Calculated properties

Task: estimate the BEEF-vdW result for CoAgCu (C2/m).
Answer: density of electronic states g(E) within roughly 0.4 eV on either side of the Fermi level 0.774 states/eV per atom, near-EF spin polarization -55.87 % and largest atomic spin magnetic moment 1.611 μB

Task: estimate the DFT-HSE06 result for a neutral W-on-Ti antisite (W_{Ti}) (14-fold site) in trigonal Ti2V5W5 (P3m1) (periodic cell with 36 atoms).
Answer: density of electronic states g(E) within roughly 0.4 eV on either side of the Fermi level 0.849 states/eV per atom